1. NaFe$_2$Ni (space group Cmcm, No. 63): r²SCAN magnetic moment 0.0 μB/atom
2. Sr$_4$Sn$_2$MoO$_{10}$ (space group P2$_1$/c, No. 14): r²SCAN magnetic moment 0.0 μB/atom
3. NaAuSc$_6$I$_{12}$ (space group R-3, No. 148): r2SCAN+rVV10 magnetic moment 0.0 μB/atom
4. CsAlO2 (space group C2/c): r²SCAN magnetic moment 0.0 μB/atom